Simulation summary

Compound; Space group; System; Functional; Result
CaAg2S2 (10-11); P-3m1, #164; -; r2SCAN meta-GGA; ionization energy 4.95 eV
LaAgO2; R-3m, #166; neutral oxygen vacancy defect, O-rich regime; HSE06 hybrid DFT; E_f 4.12 eV
half-Heusler TiCoSb; F-43m; (110) surface, no spin; r2SCAN meta-GGA; ionization energy 4.42 eV
orthorhombic Sb2Se3; -; neutral selenium vacancy defect, Se-rich regime; r2SCAN+rVV10; E_f 1.67 eV
Y2ZnGe3; Pnma, #62; -; r2SCAN meta-GGA; E_form -0.73 eV atom⁻¹
ScAlB4; Cmmm, #65; -; r2SCAN+rVV10; "ρ_calc 3.42 g/cm3; signed distance to the hull of all other phases (positive above) 6 meV per atom; cohesion energy 6.07 eV atom⁻¹; density of states at the Fermi level 0.14 per eV per atom"
Ti2NbMo2; R-3m, #166; -; r2SCAN meta-GGA; mean atomic volume 16.5 A^3/atom
Rb2Ag2HfS4; C222, #21; -; r2SCAN+rVV10; "shear modulus 14 GPa; Young's modulus E 37 GPa"
Hg3CdTe4; P-43m, #215; start: HSE06; GW (G₀W₀@HSE06); calculated Eg 0.57 eV
perovskite NaSbO3; Pnma, #62; -; an optimally tuned hybrid (PBE-based, with a spin-orbit correction); min. direct gap minus Eg (optimally tuned hybrid DFT) 0.00 eV
Hf5Ge2Si2; Cmce, #64; -; r2SCAN meta-GGA; E_form -0.79 eV atom⁻¹
Ti2V4O9; P-3c1, #165; -; r2SCAN+U; "ρ_calc 4.77 g/cm3; signed distance to the hull of all other phases (positive above) -10 meV per atom"
Li2CaPt3; P6/mmm, #191; neutral platinum vacancy defect; r2SCAN with the RPA's correction; platinum vacancy energy E_vac with the random-phase approximation (RPA) correction 1.98 eV
Zn2TaN3; Cmc21, #36; -; NEVPT2; "Co(II) ⁴T1(F) d–d band energy 0.989 eV; energy of the ⁴T_1(⁴P) absorption band of Co²⁺ 2.50 eV"
AlSb15Br48 (210); Cm, #8; -; r2SCAN+rVV10; E_surf 0.17 J m⁻²
Zr4PS5; C2/m, #12; -; r2SCAN meta-GGA; bulk modulus 76 GPa